| Crystal | Space group | Theory | Remark | Result |
|---|---|---|---|---|
| Ca2NiTiO6 | C2/m | HSE06 | - | calculated bandgap 1.9 eV |
| LaTiSbO6 | P312 | r2SCAN | - | maximum phonon frequency ω_max at the Gamma point (no NAC) 680 cm-1; scattering efficiency S of the strongest band at Raman shifts from 700 to 1400 cm⁻¹ 0.0 10⁻⁹ per cm and steradian; combined scattering efficiency of all Raman peaks from 700 to 1400 cm⁻¹ (longitudinal optical phonons omitted) 0.0 10⁻⁹ per cm and steradian |
| NbHSe2 | R3m | r2SCAN+rVV10 | - | volume per atom 17 A^3/atom |
| Li5SbO5 | C2/m | r2SCAN | - | formation energy per atom -2.0 eV atom⁻¹ |
| SbB3O6 | C2 | r2SCAN with independent particles and HSE06's gap, where absorption reaches 1 per μm | by direct transitions alone, 0.53 eV above the indirect gap | optical absorption edge taken at α = 1 μm⁻¹ 5.85 eV |
| LiZnP | F-43m | HSE06 | - | total magnetic moment per atom 0.0 Bohr magnetons per atom |
| Pb3Te2I2 | R-3m | r2SCAN+rVV10 | - | calculated density 7.12 g cm⁻³; E_hull (compound itself excluded from the hull) 6 meV atom⁻¹; cohesive energy of the solid 3.05 eV atom⁻¹ |
| WTaTe | P4/nmm | optB86b-vdW | - | total magnetic moment per atom 0.0 Bohr magnetons per atom |
| Sc2TiN3 | P-3m1 | r2SCAN, for the best-conducting or the mean polarisation | - | threshold energy for interband transitions to give ε″ = 1 (most conductive or averaged polarisation) 0.65 eV; energy of the first plasmon for the polarisation of highest conductivity or averaged over polarisations 1.71 eV |
| Y3LiSiSe7 | P63 | r2SCAN+rVV10 | - | formation energy per atom -1.7 eV atom⁻¹ |
| PdCaBN | P4/nmm | r2SCAN | - | formation energy per atom -1.0 eV atom⁻¹ |
| AlNiZr | P-62m | r2SCAN | - | total magnetic moment per atom 0.0 Bohr magnetons per atom |